Computed values

According to rVV10, Hf2PtS6 [P-3m1, No. 164] has a K0 of 44 GPa. At the MACE-MPA-0 (machine-learned potential) level, Au2CuSi [P4/mmm] (remark: without LO-TO splitting) shows a highest optical phonon frequency at Γ of 162 cm-1. At the PBEsol level, GeNb2Si3W2 [Pm, No. 6] shows a minimum optical phonon frequency ω_min at the Γ point (imaginary modes negative) of 71.38 cm-1, an electron-phonon coupling constant λ of 0.395 and an electron mean free path at 300 K of 6.584 nm. At the LDA level, AsClI2MgZn2 [Pm, No. 6] (remark: doubtful: it includes the strain energy of another functional's geometry) shows a Zn3AsClI2–Mg3AsClI2 mixing energy (Pm endmembers as reference) of -39.74 meV atom⁻¹.